Calculated properties

Task: estimate the PBEsol result for the Ba_Ga defect in β-Ga₂O₃ (fourfold-coordinated (tetrahedral) Ga site, net charge -1) (remark: its small supercell probably lowers the symmetry).
Answer: distance from Ba to O (the 3 nearest O) 2.32 Å, stretching force constant between Ba and O (the 3 nearest O) 8.8 eV/Å², distance from Ba to O (the 4th nearest O) 2.37 Å and stretching force constant between Ba and O (the 4th nearest O) 7.4 eV/Å²